Q: What does r2SCAN ΔSCF on r2SCAN+rVV10 geometries give for a surface Hf atom (bonded to 6 O, and to Cl of the adsorbate; 1.2 Å below the adsorbate-free surface's top heavy atom) beside reacted SiCl4 (split into Cl3Si (on Hf and O) and Cl (on Hf)) on clean monoclinic HfO₂(001) slab (adsorbate coverage of 0.95 per nm²) (remark: its lab check passed, but had no case like this; the surface is metastable, as it has a lower form; includes a rearrangement of the slab; its calibration, in a metal, may not carry over; other products may be lower; less sure for a transition metal in a compound)?
A: The BE(Hf 4f7/2) relative to E_vac of the surface prior to adsorption (single-line experimental calibration) is 22.53 eV.